DFT results

| Crystal | Symmetry | Case | Theory | Remark | Result |
|---|---|---|---|---|---|
| CdZn4Se5 | R3m | V_Se defect, site 3a at 0 0 0.64 | HSE06 | - | (0/+2) level relative to the valence band maximum 0.40 eV; (0/+2) level's depth below the conduction band minimum 1.50 eV |
| C2H10N2O6P2Zn2 | P21/c | V_N defect | r2SCAN+rVV10 with HSE06 band edges | - | (-1/+1) level relative to the valence band maximum 3.67 eV; (-1/+1) level's depth below the conduction band minimum 3.42 eV |
| alpha-NbO2 | - | V_O defect, site 16f at 0.12 0.01 0.26 | HSE06 | further charges may be stable; The perfect crystal gains by a distortion that a defect or a carrier set off in another calculation, so it is probably unstable at 0 K, and these numbers are for the undistorted form | (-2/-1) level relative to the valence band maximum 1.38 eV; (-2/-1) level's depth below the conduction band minimum 0.11 eV |
| La2NBr2F | Ibam | Br_i defect | HSE06 | - | (-1/+1) level relative to the valence band maximum 1.22 eV; (-1/+1) level's depth below the conduction band minimum 2.54 eV |